Computed values

crystal	symmetry	case	method	N(E) within ~0.4 eV of EF [states/eV per atom]
Ti₄Mo₂Si₅	C2/c	-	HSE06	0.311
Nb3Te4	P63/m	Au substituting for Nb, 8.33% Au	GGA-PBEsol	0.451